vdW-DF-cx gives Bi substituting for Si in tetragonal SiS2 in I-42d (1 in 16) (remark: doubtful: it includes the strain energy of another functional's geometry) an energy of substitution of 2.87 eV.
r2SCAN gives Sc2Se in P-3m1 a unit-cell parameter a of 3.639 angstrom and a c of 5.961 angstrom.
r2SCAN gives a neutral Ga vacancy (site 1 of 2) in InGa4Te7 in Pmn21 (24-atom cell) an average nearest-neighbor outward relaxation at the defect site of -0.306 angstrom and a largest displacement magnitude among host-lattice atoms of 0.899 angstrom.
GAM predicts that the (10-10) surface plane of La2PtAs2 in P63/mmc (15.0 Å thick) has a vacuum work function of 3.03 eV.
r2SCAN+SOC predicts that aluminum replacing silicon (Al_Si) in ordered FeGe0.5Si0.5 in P4/mmm (on 1 of 8 sublattice sites) (remark: doubtful: the average over energy may be far from the value at the Fermi level itself, and can even change the other way) has a near-Fermi-level density of states (DOS, window half-width ≈ 0.4 eV) of 0.219 states/eV per atom.
HSE06 predicts that silicon replacing carbon (Si_C) (next to 2 Ta and 4 Ti) in Ti5Ta3C4 in Cm (on 1 of 8 sublattice sites) has a near-Fermi-level density of states (DOS, window half-width ≈ 0.4 eV) of 0.444 states/eV per atom.
r2SCAN+SOC gives the (100) surface plane of PdAu4In in C2/m (17.4 Å thick) a near-Fermi-level density of states (DOS, window half-width ≈ 0.2 eV) of 0.337 states/eV per atom.
r2SCAN predicts that In3Ga3AsSb5 in P3m1 has a unit-cell parameter a of 4.443 angstrom and a c of 21.81 angstrom.
MACE-MPA-0 (machine-learned potential) predicts that NbVW2Ti4C8 in C2/m has a bulk modulus of 307 GPa.
HSE06 gives neutral selenium on the magnesium site (Se_Mg) in MgCdZnSe3 in Cm (36-atom host supercell) a calculated widest gap in the density of states around EF of 2.091 eV and a calculated energy separation between the highest filled and lowest empty states of 2.091 eV.
PBEsol gives ordered Zn0.1Cd0.3Hg0.6S0.2Te0.8 in Cm an E_f of -0.26 eV atom⁻¹.
r2SCAN+SOC predicts that the (001) surface plane of scheelite dysprosium vanadate (5.6 Å thick) has an E_vac − E_CBM of 5.33 eV.